Al4B3P3As4 (space group R3m), +1.5% uniaxial strain along [0001], other dimensions held | SCAN | hole mass (harmonic mean over directions): 0.294 m_e
ScSb3Se4Te2, 2D form, in-plane uniaxial ε = +3%, ⊥ shortest lattice translation, other dimensions kept constant | r2SCAN | hole mass (harmonic mean over directions): 0.602 m_e | energy relative to the unstrained cell: 4.449 meV/atom | uniaxial stress, positive in tension: 1.625 N/m
C17H22O5S (space group P1), pressurized to 1.5 GPa | LDA (remark: doubtful) | hole mass (harmonic mean over directions): 4.837 m_e
anatase TiO2 (space group I41/amd), +2.25% shear strain between [001] and [100] | PBEsol | hole mass (harmonic mean over directions): 1.425 m_e | energy relative to the unstrained cell: 0.836 meV/atom | shear stress: 1.056 GPa [lab value: unstrained TiO2 (anatase, I41/amd): hole mass = 0.8 m_e (298 K)]
NiAs-type BaO | TASK | hole mass (harmonic mean over directions): 0.929 m_e
Sc3Y2Ga2N7 (space group R3m) | r2SCAN | hole mass (harmonic mean over directions): 0.600 m_e
GaKGeO4 (space group C2) | r2SCAN (remark: doubtful) | hole mass (harmonic mean over directions): 5.069 m_e
Zn2Ge3O8 (space group C2/m) | PBEsol (remark: doubtful) | hole mass (harmonic mean over directions): 1.589 m_e